compound & space group & method & remark & E_form [eV per atom] \\
\hline
cubic TiVFeCo & F-43m & PBEsol & - & -0.3 \\
monoclinic Cu2MgSnSTe3 & Cm & PBEsol & - & -0.3 \\
tetragonal La2Rh4FeSb3 & P-4m2 & r2SCAN & - & -0.8 \\
tetragonal URh2Si2 & I4/mmm & OFR2 & doubtful: it includes the strain energy of another functional's geometry & -0.8 \\
monoclinic Cd2Ta3O8 & C2/m & r2SCAN & - & -2.3 \\
orthorhombic SrCu2SiTe4 & I222 & LDA & - & -0.4 \\
rhombohedral Ti2Pt3Rh3 & R-3m & rMS-RPBEl & doubtful: it includes the strain energy of another functional's geometry & -0.9 \\
ScHfN & P-6m2 & PBEsol & - & -1.4 \\
cubic CeLi2In & Fm-3m & SevenNet-0 (machine-learned potential) & - & -0.2 \\
rhombohedral LaGaB2O6 & R-3 & SevenNet-0 (machine-learned potential) & - & -2.7 \\
orthorhombic SrCaAg4Ge2S8 & P222 & vdW-DF2 & doubtful: it includes the strain energy of another functional's geometry & -0.8 \\
MgIrLi2 & I4/mmm & mBEEF & - & -0.1 \\
trigonal Bi2Sb4SeTe8 & P3m1 & PBEsol+D3(BJ) & doubtful: it includes the strain energy of another functional's geometry & -0.1 \\
monoclinic Pb2Cd2HgSe5 & Cm & HSE06 & - & -0.5 \\
Hg3Mg2Te5 & R-3m & r2SCAN & doubtful: it includes the strain energy of another functional's geometry & -0.4 \\
tetragonal Y2ZnSb4 & P-4m2 & SCAN & doubtful: it includes the strain energy of another functional's geometry & -0.8 \\